| formula | space group | theory | result |
|---|---|---|---|
| Gd1 Se3 Tl1 Zn1 | Cmcm, no. 63 | HSE06 hybrid DFT | calculated band gap 2.69 eV |
| Bi1 Se3 Sr1 | C2/m, no. 12 | r²SCAN+rVV10 | per-atom electron population of the occupied Bi(6s) states 1.9; mean energy of the filled bismuth 6s states measured from the valence band edge -10.34 eV; per-atom electron population of the occupied Bi(6p) states 2.3; per-atom electron population of the occupied Se(4p) states 4.8; mean energy of the filled selenium 4p states measured from the valence band edge -2.11 eV |